Simulation summary

## hexagonal AgTa3S6 [P-62m, hexagonal]
r2SCAN+rVV10 results
cell volume per atom: 20.2 Å³ per atom

## rock-salt MnS, transition: Néel
r2SCAN linear response results
paramagnetic Curie temperature θ_p from linear-response theory: -484 K
energy width of the spin-wave dispersion from a linear-response (LR) calculation: 35 meV
magnon velocity from linear response: 15.6 km s⁻¹
measured: Curie-Weiss temperature = -528 K (fcc Mn sublattice)

## cubic Zn3BeTe4 [P-43m, cubic]
r2SCAN+rVV10 results
calculated Kane energy parameter of the lowest vertical band-to-band transition: 5.09 eV
calculated energy of the absorption threshold above the fundamental gap: 0.10 eV

## rhombohedral Cs2PbBi2Te5 [R-3m, rhombohedral]
r2SCAN+rVV10 results
cell volume per atom: 39.3 Å³ per atom